Computed values

At the DD-PBE0 level, an H-occupied O vacancy in amorphous In-Si oxide with In:Si = 14:1 (remark: a learned potential made the glass; not checked against measurements; only 6 of 12 sites gave a value) shows a standard deviation over sites of the reaction energy per H for filling the vacancy from H<sub>2</sub> gas, charge state 0 empty and +1 filled, Fermi level at the CBM of 0.25 eV.
At the DD-PBE0 level, substitutional hydrogen on an oxygen site, H_O, in amorphous indium gallium tin oxide (In:Ga:Sn = 4:1:1) (remark: a learned potential made the glass; not checked against measurements) shows a standard deviation over sites of the reaction energy per H for filling the vacancy from H<sub>2</sub> gas, charge state 0 empty and +1 filled, Fermi level at the CBM of 0.39 eV and a standard deviation over sites of the reaction energy per H for filling the vacancy from H<sub>2</sub> gas, charge state +2 empty and +1 filled, Fermi level at the CBM of 0.43 eV.
At the hybrid DFT (HSE06) level, substitutional hydrogen on an oxygen site, H_O, in amorphous indium silicon zinc oxide (In:Si:Zn = 3:1:2) (remark: a learned potential made the glass; not checked against measurements) shows a standard deviation over sites of the reaction energy per H for filling the vacancy from H<sub>2</sub> gas, charge state 0 empty and +1 filled, Fermi level at the CBM of 0.59 eV and a standard deviation over sites of the reaction energy per H for filling the vacancy from H<sub>2</sub> gas, charge state +2 empty and +1 filled, Fermi level at the CBM of 0.37 eV.